Computed values

Zr3CuPd2Al3 in #189
functional: PBEsol
lowest optical phonon frequency at Γ (imaginary shown as negative): 118.1 cm-1

YRu2In2C in #123
functional: PBEsol
electronic density of states near the Fermi level (within about 0.2 eV): 0.545 states/eV per atom
Voigt–Reuss–Hill shear modulus: 81.71 GPa
Hill Young's modulus E_H: 207.5 GPa
C11: 315.9 GPa
C12: 112.6 GPa
C13: 87.96 GPa